Computed values

| formula | case | theory | remark | log10(R_W(110)/R_SiO2) for uptake at 150 °C | log10(R_W(110)/R_SiO2) for uptake at 250 °C |
|---|---|---|---|---|---|
| bare W(110) as against amorphous SiO2 with 4.1 × 10¹⁴ OH/cm² | initial uptake of (cyclopentadienyl)trimethoxohafnium after the inhibitor bis(dimethylamino)dimethylsilane (100 Pa; a full layer wherever it stays), partial pressure of the precursor: 10 Pa | transition-state theory on rev-vdW-DF2//r2SCAN+rVV10 (no better than guessing on published processes) | this method missed its lab check on sticking probabilities; first steps on ideal surfaces, not a film's selectivity; one patch of a glass that a learned potential made; the slab has a lower form; this approach missed its lab check on selectivity; uptake on SiO2 is rough; uptake on W(110) is rough | -7.1 | -6.0 |